Simulation summary

[r2SCAN+rVV10] Y- and Ta-codoped o-HfO2 (Pca2₁), Y at 12.5% and Ta at 12.5% of the cation sublattice, fully relaxed Hf24Y4Ta4O64 supercell, one special quasi-random structure: volumetric mass density = 9.891 g/cm3, effective frequency of the polar phonons = 300 cm⁻¹
[LDA] B1-phase AlN with Sc occupying 27.1% of cation sites, fully relaxed Al35Sc13N48 supercell, one special quasi-random structure: a-axis lattice constant = 4.146 Å
[transition-state theory on rev-vdW-DF2//r2SCAN+rVV10] bare (100) face of TiN, reaction [C5H7O2]* + Mo(MeCp)(CO)2(NO) → [C5H7O2]Mo(MeCp)(CO)(NO)* + CO (Mo(MeCp)(CO)2(NO) = dicarbonyl(methylcyclopentadienyl)(nitrosyl)molybdenum) at a full inhibitor layer of acetylacetone (enol) (bound by Hacac → C5H7O2* + ½ H2; 3.4 per nm²), lateral cell area 1.78 nm², under 10 Pa of gas (remark: not checked against measurements; from a constrained structure, not a true saddle; its electronic state is in doubt; with estimated vibrations): log10 of the forward rate constant from the adsorbed state (s⁻¹) at 250 °C = -28.4
[r2SCAN+rVV10] bare Mo(110) surface, reaction Ta(NtBu)(NMe2)3 → Ta(NMe2)3* + NtBu* (Ta(NtBu)(NMe2)3 = (tert-butylimido)tris(dimethylamido)tantalum), lateral cell area: 1.12 nm² (remark: crowded by its periodic images): dTS(Ta–N) of the bond cleaved in the reaction = 2.76 Å, lower limit of the transition-state imaginary frequency = 96 cm⁻¹
[HSE06 + transition-state theory with a kT/h prefactor] Ga dangling bond (two As and one O neighbours) near the interface of Al2O3 on Ga-terminated GaAs(001), 0.8 Å into the GaAs from interface 1, the upper cation-terminated (001) face of GaAs against Al2O3, total charge +1, reaction: Ga-H → bare Ga + H in a nearby bond (remark: one path at one site in one model; the bonds that change differ from those named; the products have a lower arrangement; not checked against measurements): log10 k_−1 (k_−1 in s⁻¹, reverse step, ZPE-corrected) at 125 °C = 10.5, log10 k_−1 (k_−1 in s⁻¹, reverse step, ZPE-corrected) at 400 °C = 11.7
[RPBE] a single Co adatom on Co(0001) with Zn in a quarter of its top layer (remark: the same calculation in r2SCAN+rVV10 missed its lab check on metal adatoms; the added element's arrangement is assumed): adatom adsorption energy E_ads (gas-phase atom as zero, negative if bound) = -3.414 eV
[HSE06] indium-doped wurtzite AlN (25% of cation sites), 0 GPa, Al36In12N48 quasirandom supercell, single configuration, one polar domain (remark: the same calculation in r2SCAN+rVV10 missed its lab check): d33 = 5.3 pm/V, d31 = -2.4 pm/V, d15 = -3.7 pm/V, clamped-film piezoelectric coefficient d33,f along c = 3.87 pm/V
[ωB97M-V//ωB97X-D3(BJ)] PtBr⁺ + O + 2e⁻ channel in electron ionization of gaseous PtOBr (remark: not checked against measurements; unsure, as CCSD(T) disagrees; a ground state's spin is unsure; spin-contaminated): thermochemical threshold at 0 K = 12.86 eV
[rev-vdW-DF2 with HSE06 band edges] cubic boron monoarsenide (F-43m), B-site W, using elemental reference phases for the atomic chemical potentials (remark: not checked against measurements): defect formation energy E^f for a mid-gap Fermi level = 5.28 eV, most stable charge state with the Fermi level at midgap = 0.00 e
[PBEsol (partly with r2SCAN force constants) + T-matrix and Boltzmann transport] beta-gallium sesquioxide (C2/m), Ga-site Sc, oct. Ga site, uncharged, defect conc. 1E20/cm³ (remark: the same calculation in r2SCAN missed its lab check; the longest shear waves are probably too slow): avg. phonon-defect relaxation rate 1/τ_def (f = 1 THz) = 0.061 ns⁻¹
[HSE06] ferroelectric lithium metaniobate, Nb-site La: most positive stable charge = 4 e, lowest thermodynamically stable charge state = -2 e
[B2GP-PLYP-D3(BJ)//ωB97X-D3(BJ)] gas-phase dissociative electron attachment e⁻ + In(NMe2)2 → In(NMe2) + NMe2⁻ (remark: not checked against measurements): thermochemical threshold at 0 K = 0.12 eV
[r2SCAN+rVV10] epitaxial Ag strained to the in-plane lattice of W(110), 1 atomic layer: Φ = 4.55 eV, closest film–substrate contact to W, first film layer = 2.86 Å, Bader charge per atom in the first layer = -0.16 e, magnitude of the Hirshfeld spin population N↑ − N↓ per atom in the top layer = 0.00 Bohr magnetons, top-layer εd relative to EF = -4.57 eV
[PBEsol ΔSCF on r2SCAN+rVV10 geometries] β-Si3N4 (0001) surface without adsorbates, Cl atom (in Cl3Si; bonded to Si, and to Si of the surface) of reacted SiCl4 (split into Cl3Si (on N and Si) and Cl (on Si)), adsorbate coverage of 0.67 per nm² (remark: its lab check passed, but had no case like this; the surface is metastable, as it has a lower form; other products may be lower): Cl 2p3/2 core-electron binding energy (CEBE) from the adsorbate-free substrate's vacuum level on a scale anchored to one measured line = 206.57 eV
[scalar-relativistic LDA] free pair of neutral lithium and cobalt atoms, lowest electronic state found, relative to the separated-atom limit (remark: not checked against measurements): pair potential V(r) at r = 0.07 Å = 10044.1 eV, pair potential V(r) at r = 0.1 Å = 5900.3 eV, pair potential V(r) at r = 0.125 Å = 4134.5 eV, pair potential V(r) at r = 0.15 Å = 3036.8 eV, pair potential V(r) at r = 0.2 Å = 1767.8 eV, pair potential V(r) at r = 0.25 Å = 1090.8 eV
[rev-vdW-DF2] Sn(NMe2)4 adsorbed on bare NiSi(010), in the setting Pnma, whose b is the shortest axis, adsorbed as the whole molecule, 0.44 per square nanometre (remark: the thin slab distorts; the surface is metastable, as it has a lower form; at best metastable, as a reacted form is lower in r2SCAN+rVV10): shortest N(adsorbate)-Ni(surface) bond length = 2.02 Å
[ωB97M-V//ωB97X-D3(BJ)] gas-phase silylation reaction HfCl4 + Si2H6 → Hf(SiH3)Cl3 + SiH3Cl (remark: not checked against measurements): ΔH of reaction at 298 K = 108.9 kJ mol⁻¹, ΔrG(100 °C, 1 bar) = 102.4 kJ mol⁻¹, ΔrG(200 °C, 1 bar) = 101.3 kJ mol⁻¹, ΔrG(300 °C, 1 bar) = 100.3 kJ mol⁻¹, ΔrG(400 °C, 1 bar) = 99.4 kJ mol⁻¹
[ωB97M-V//ωB97X-D3(BJ)] the gas-phase reaction Mo(N(CH3)2)4 + cyclo[CH2SiH2CH2SiH2] → Mo(CH2SiH2CH2SiH2N(CH3)2)(N(CH3)2)3, second reactant: a molecular model of a carbosilane ring of two Si; surface modeled: a low-k organosilicate (remark: another of the model's groups binds in the highest saddle, which may lie too low): Eckart tunneling correction factor for the highest transition state at 100 °C = 1, Eckart tunneling correction factor for the highest transition state at 200 °C = 1, Eckart tunneling correction factor for the highest transition state at 300 °C = 1, Eckart tunneling correction factor for the highest transition state at 400 °C = 1
[LDA] bilayer WSe2 (0° twist, halfway between AbA BcB and AbA CaC), out-of-plane pressure of 1 GPa, stacking labeled bottom to top, anions in uppercase (remark: not checked against measurements): enthalpy relative to AbA BcB stacking = 26.36 meV per unit cell, vertical distance between the nearest atomic planes of adjacent layers = 3.094 Å
[rev-vdW-DF2] SiFN(CH3)2* → N(CH3)2* + SiF* on Si-terminated Mo3Si(110): length of the breaking N-Si bond in the transition state = 2.79 Å, ν_imag of the transition state (magnitude, slab frozen) = 141 cm⁻¹, net atomic Bader charges summed over the adsorbate in the transition state = -0.78 e, zero-point vibrational energy correction to the forward reaction barrier = -0.06 eV
[PBEsol] polar orthorhombic (Pca21) HfO2 with Mg on 6.25% of the cation sites and compensating vacancies on 3.12% of the O sites, (001) film at +2% biaxial strain, one quasi-random Hf30Mg2O62 cell, single domain, axis 1 the long one and 3 along the polarization as counted from fluorite (remark: not checked against measurements): piezoelectric stress coefficient e33 = -1.38 C/m2, piezoelectric stress coefficient e31 = -2.01 C/m2, piezoelectric stress coefficient e32 = -1.33 C/m2, piezoelectric stress coefficient e15 = -0.32 C/m2, piezoelectric stress coefficient e24 = 0.48 C/m2
[scalar-relativistic r2SCAN] an isolated pair of neutral B and Cs atoms, lowest electronic state found, classical scattering by the repulsive part of the potential, Cs striking B at rest, by laboratory energy (remark: not checked against measurements; the basis may hold a barely bound electron too tightly): Sn(E = 13295 eV) = 1370 eV Å², Sn(E = 39884 eV) = 1710 eV Å²
[RPBE//rev-vdW-DF2] BC adsorbed on the Si-terminated (112) surface of tetragonal MoSi2 (remark: the same calculation in rev-vdW-DF2 missed its lab check): ΔE_form with BH3, CH4 and H2 gases as the energy reference = 1.37 eV
[HSE06] baddeleyite-type hafnium(IV) oxide, O-site Br, O site with 3 Hf ligands, mean bond length 2.08 Å, net spin moment 1 μB when the charge is 0 and 0 μB when it is -1 (remark: such energies were too low in their lab check): E_opt (vertical), electron photoionization to the conduction band from charge -1 = 0.90 eV
[ωB97X-D3(BJ)] gas-phase oxidative addition Ir(EtCp) + H2O → IrH(EtCp)(OH): activation entropy at 298 K and 1 bar relative to the separated reactants on the singlet surface = -167.1 J/(mol K), zero-point vibrational energy contribution to the enthalpy of activation from separated reactants along the singlet path = -1.4 kJ mol⁻¹
[scalar-relativistic r2SCAN] free pair of neutral platinum and gold atoms, lowest electronic state found, unrestricted calculation: total spin squared ⟨S²⟩ at an interatomic distance of 1 Å = 0.76, total spin squared ⟨S²⟩ at an interatomic distance of 1.1 Å = 0.86, total spin squared ⟨S²⟩ at an interatomic distance of 1.2 Å = 3.76, total spin squared ⟨S²⟩ at an interatomic distance of 1.3 Å = 1.54, total spin squared ⟨S²⟩ at an interatomic distance of 1.4 Å = 0.76, total spin squared ⟨S²⟩ at an interatomic distance of 1.5 Å = 0.76
[harmonic transition-state theory on r2SCAN+rVV10//rev-vdW-DF2] WOF(a) → WF(a) + O(a) on the Si-terminated (112) face of the tetragonal polymorph of WSi2 (remark: the same calculation in rev-vdW-DF2 missed its lab check on barriers; the surface itself rearranges): log10 kb (s⁻¹ per site, unit coverages) at 300 °C = 1.1
[PBE0-D3(BJ)//ωB97X-D3(BJ)] gas-phase dissociative ionization e⁻ + ZnEt2(SMe2) → ZnEt(SMe2) + C2H5⁺ + 2 e⁻ (remark: not checked against measurements): thermochemical threshold at 0 K = 10.89 eV
[B2GP-PLYP-D3(BJ)//ωB97X-D3(BJ)] gas-phase dissociation GaH3(NMe3) → GaH3 + NMe3 (remark: not checked against measurements): bond strength (BDE, 0 K) = 1.14 eV
[r2SCAN] low-density amorphous structure of InGaZnO4 at 4.75 grams per cubic centimetre, O atom (bonded to 2 Ga and 1 Zn; 2.37 Å from the defect) at interstitial H (charge +1; as a hydroxyl; nearest metals In at 2.8 Å, In at 2.8 Å, Ga at 2.8 Å, In at 2.9 Å and Ga at 2.9 Å) (remark: such values missed their lab check; a learned potential made the glass): C_Q(¹⁷O) = 5.20 MHz, asymmetry parameter η of the electric field gradient tensor = 0.35
[transition-state theory on PBEsol] Cu adatom (single) on Cu(111), top layer Cu_3Ru in composition (remark: not checked against measurements; the added element's arrangement is assumed; only a scale, as the barrier is under 3 kT): hopping rate per path in the easiest direction at 400 °C = 2.2e+11 s⁻¹
[optB88-vdW on rev-vdW-DF2 geometries] bare Cu2O(111), ordered monolayer of the carboxylic acid C11H5F17O2 (R-COOH → RCOO* + H*, R = 1H,1H,2H,2H-perfluorodecyl, H* on a surface anion) (remark: not checked against measurements; a non-stoichiometric surface may be more stable; a small difference, which magnifies errors; at one density or more, protons moved, so the layer isn't quite the equation's product; at one density or more, includes a rearrangement of the surface; at one density or more, the reference surface relaxed to a lower form): reaction energy ΔEr per molecule inserted into the monolayer (from 1.61 to 2.15 molecules/nm², negative if downhill) = -2.7 eV